According to MACE-MPA-0 (machine-learned potential), Bi₃In₄LaO₁₂ (Pm) has a maximum zone-centre vibrational frequency of the computational cell of 534.9 cm^-1 and a mixing energy relative to BiInO₃ and LaInO₃ in the Pnma structure of 1.435 meV/atom. According to PET-OMat-S (machine-learned potential), CuNi₈ (I4/mmm) has a bulk modulus B_0 of 199 GPa. According to SCAN+rVV10, the neutral Se vacancy (V_Se) (site 2 of 4) in Hf₂Se₄TaTe₂ (P3m1) (36-atom supercell, elemental reference states) (remark: doubtful: it includes the strain energy of another functional's geometry) has an E_f of 4.2 eV. According to HSE06, Ag substituting for In (12-fold site) in In2Au2Sn3 (I4mm) (1 in 10) has a substitution energy E_sub of 0.2 eV.